Simulation summary

Formula	Space group	Method	Formation energy [eV per atom]
NiAs-type IrSn	P63/mmc	MS1	-0.22